near-interfacial V_O in an amorphous Al2O3/SiO2 bilayer, both layers amorphous, 2.6 Å into the amorphous Al2O3 from interface 1 by TASK (remark: one site in one model; a metastable level in HSE06; the same calculation in HSE06 missed its lab check) -> thermodynamic charge-state transition energy (-1/-2) measured from the valence band top of amorphous Al2O3 4.61 eV